r2SCAN gives rhodium-vacancy-assisted migration of rhodium-site titanium in face-centered cubic Rh (path: the lowest for long-range travel) (remark: a rival form or path lies close; the same calculation in PBEsol missed its lab check) a migration volume (positive if pressure raises the barrier) of 2.6 Å³, a slope of the migration barrier with tensile biaxial strain in the (111) plane (minimum over orientations) of -104 meV/%, a slope of the migration barrier with tensile biaxial strain in the (111) plane (maximum over orientations) of -36 meV/%, a slope of the migration barrier with tensile strain under uniaxial stress along [100] (minimum over orientations) of -107 meV/% and a slope of the migration barrier with tensile strain under uniaxial stress along [100] (maximum over orientations) of 27 meV/%. r2SCAN predicts that S migration by the interstitial mechanism in beta-Si3N4 [P63/m] (path: the lowest for long-range travel along one line, charge -2) (remark: a rival form or path lies close; not checked against measurements) has a migration volume (positive if pressure raises the barrier) of -0.1 Å³, a slope of the migration barrier with tensile biaxial strain in the (001) plane of -4 meV/%, a slope of the migration barrier with tensile strain under uniaxial stress along [100] (minimum over orientations) of -37 meV/% and a slope of the migration barrier with tensile strain under uniaxial stress along [100] (maximum over orientations) of 31 meV/%. HSE06 predicts that silicon-vacancy-assisted migration of silicon-site nitrogen in Si-I (path: the lowest for long-range travel, charge -1) (remark: the same calculation in r2SCAN missed its lab check) has a migration volume (positive if pressure raises the barrier) of 7.2 Å³, a slope of the migration barrier with tensile biaxial strain in the (001) plane (minimum over orientations) of -108 meV/%, a slope of the migration barrier with tensile biaxial strain in the (001) plane (maximum over orientations) of -8 meV/%, a slope of the migration barrier with tensile strain under uniaxial stress along [110] (minimum over orientations) of -178 meV/% and a slope of the migration barrier with tensile strain under uniaxial stress along [110] (maximum over orientations) of 171 meV/%. r2SCAN gives C migration by the interstitial mechanism in fcc Ir [Fm-3m] (path: the lowest for long-range travel) (remark: the same calculation in PBEsol missed its lab check) a migration volume (positive if pressure raises the barrier) of 2.7 Å³, a slope of the migration barrier with tensile biaxial strain in the (111) plane (minimum over orientations) of -298 meV/%, a slope of the migration barrier with tensile biaxial strain in the (111) plane (maximum over orientations) of -27 meV/% and a slope of the migration barrier with tensile strain under uniaxial stress along [100] of -28 meV/%. HSE06 predicts that Snᵢ migration in wurtzite ZnO [No. 186] (path: the lowest for long-range travel within one plane, charge +2) (remark: a rival form or path lies close; not checked against measurements) has a migration volume (positive if pressure raises the barrier) of -2.6 Å³, a slope of the migration barrier with tensile biaxial strain in the (001) plane of 47 meV/%, a slope of the migration barrier with tensile strain under uniaxial stress along [100] (minimum over orientations) of -3 meV/% and a slope of the migration barrier with tensile strain under uniaxial stress along [100] (maximum over orientations) of 46 meV/%. r2SCAN gives gallium-vacancy-assisted migration of gallium-site boron in β-Ga₂O₃ (path: the lowest for long-range travel along one line, charge -3) (remark: a rival form or path lies close; not checked against measurements) a migration volume (positive if pressure raises the barrier) of -0.8 Å³, a slope of the migration barrier with tensile biaxial strain in the (001) plane of -6 meV/% and a slope of the migration barrier with tensile strain under uniaxial stress along [100] of -4 meV/%. PBEsol gives nickel-vacancy-assisted migration of nickel-site palladium in orthorhombic NiSi [No. 62] (path: the lowest for long-range travel) (remark: a rival form or path lies close; not checked against measurements) a migration volume (positive if pressure raises the barrier) of 4.6 Å³, a slope of the migration barrier with tensile biaxial strain in the (001) plane of -31 meV/% and a slope of the migration barrier with tensile strain under uniaxial stress along [100] of 30 meV/%. RPBE gives Oᵢ migration in bcc Ta (path: the lowest for long-range travel) (remark: the same calculation in PBEsol missed its lab check) a migration volume (positive if pressure raises the barrier) of 3.1 Å³, a slope of the migration barrier with tensile biaxial strain in the (110) plane (minimum over orientations) of -44 meV/%, a slope of the migration barrier with tensile biaxial strain in the (110) plane (maximum over orientations) of -21 meV/%, a slope of the migration barrier with tensile strain under uniaxial stress along [100] (minimum over orientations) of -19 meV/% and a slope of the migration barrier with tensile strain under uniaxial stress along [100] (maximum over orientations) of 12 meV/%. HSE06 predicts that Feᵢ migration in monoclinic ordered Hf₀.₅Zr₀.₅O₂ [No. 7] (an ordered alloy, path: the lowest for long-range travel along one line, charge +3) (remark: a change of spin could lower the barrier; a rival form or path lies close; not checked against measurements) has a migration volume (positive if pressure raises the barrier) of -2.4 Å³. PBEsol predicts that Fᵢ migration in hcp Co [No. 194] (path: the lowest for long-range travel) (remark: a rival form or path lies close; the same calculation in RPBE missed its lab check) has a migration volume (positive if pressure raises the barrier) of -0.1 Å³, a slope of the migration barrier with tensile biaxial strain in the (001) plane of 13 meV/%, a slope of the migration barrier with tensile strain under uniaxial stress along [100] (minimum over orientations) of -37 meV/% and a slope of the migration barrier with tensile strain under uniaxial stress along [100] (maximum over orientations) of 24 meV/%. r2SCAN predicts that nitrogen-vacancy-assisted migration of nitrogen-site phosphorus in hexagonal GaN (path: the lowest for long-range travel, charge +1) (remark: a rival form or path lies close; a doubtful electronic state; not checked against measurements) has a migration volume (positive if pressure raises the barrier) of 2.7 Å³, a slope of the migration barrier with tensile biaxial strain in the (001) plane of -124 meV/%, a slope of the migration barrier with tensile strain under uniaxial stress along [100] (minimum over orientations) of -103 meV/% and a slope of the migration barrier with tensile strain under uniaxial stress along [100] (maximum over orientations) of 57 meV/%. PBEsol predicts that Agᵢ migration in m-HfO₂ (path: the lowest for long-range travel, charge +1) (remark: a rival form or path lies close; not checked against measurements) has a migration volume (positive if pressure raises the barrier) of 5.8 Å³, a slope of the migration barrier with tensile biaxial strain in the (001) plane of -120 meV/% and a slope of the migration barrier with tensile strain under uniaxial stress along [100] of -33 meV/%.